First-principles data

Zr₃GeN₂ in P6₃/mmc
functional: r2SCAN
formation energy: -1.49 eV per atom

UNi₃(10-12) in P6₃/mmc
functional: r2SCAN
work function: 3.73 eV

Be₂Nb₂O₇ in P-1
functional: HSE06
formation energy: -2.65 eV per atom

MgSiB₂O₆ in R-3, temperature: 300
functional: Boltzmann equation in PET-MAD, on a structure that the potential relaxed and DFT didn't
share of the lattice thermal conductivity that is tunnelling between modes at 300 K by the Boltzmann equation in a learned potential: 1.63 %
share of the heat-carrying phonons' scattering that is by four-phonon collisions at 300 K by the Boltzmann equation in a learned potential: 4.3 %
free path beyond which half of the heat is carried at 300 K by the Boltzmann equation in a learned potential: 33.2 nm
lattice thermal conductivity along a at 300 K by the Boltzmann equation in a learned potential: 26.01 W/(m K)
lattice thermal conductivity along b at 300 K by the Boltzmann equation in a learned potential: 26.01 W/(m K)
lattice thermal conductivity along c at 300 K by the Boltzmann equation in a learned potential: 15.11 W/(m K)

LiZrPtIn in F-43m, temperature: 600, bands: hse06, carriers: holes, doping: 19
functional: derived from AMSET without the carriers' screening of phonons (r2SCAN's bands fitted to HSE06's, with spin-orbit coupling), and from the phonons' Boltzmann equation (r2SCAN)
peak figure of merit with holes at 600 K for the lattice scaled from 300 K: 0.86

ZnAl₂GeSb₄ in P222₁
functional: r2SCAN+rVV10
lattice thermal conductivity in its best direction at 300 K by the Boltzmann equation in r2SCAN: 24.30 W/(m K)

Ba3CaCe3ThAs8 in R-3m, temperature: 600, bands: hse06, carriers: holes, doping: 19
functional: strained cells' levels (r2SCAN, without spin-orbit coupling)
holes' deformation potential: 1.7 eV

CoGaAl(010) in Pnma, ISPIN = 1
functional: r2SCAN
surface energy: 1.70 J/m²